Calculated properties

Formula	System	Method	Remark	Force on the projectile [eV/Å]	Distance from the projectile to the nearest Si atom [Å]	Depth of the projectile (below the host's highest atom, negative above it) [Å]	Kinetic energy of the projectile [eV]
Si(100)-(2×1), with one H on each dimer atom	one impact of a neutral 25 eV Xe atom, incident along the normal, on a line that passes 1.92 Å from Si 1.2 Å below the top and 0.14 Å from Si 2.5 Å below the top, slab at 0 K, at the moment of the greatest force on the projectile	r²SCAN molecular dynamics	one trajectory, not a mean	11.5	2.35	0.22	15.38